monoclinic Ba4ZrAs4 in P21/c, monoclinic | r2SCAN | ρ: 4.71 g/cm^3 | energy relative to competing phases: -15 meV atom⁻¹ | E_coh: 4.17 eV/atom
(111)-oriented cubic Mg2PtGa surface in F-43m, cubic | r2SCAN (remark: perhaps lowered by a distortion) | surface energy per unit area: 0.77 J m-2
ZrSnO3 in R-3 | MS2 | theoretical Eg^dir: 3.33 eV
cubic Sr2HgSn in Fm-3m, cubic | r2SCAN | ρ: 6.28 g/cm^3 | E_coh: 2.57 eV/atom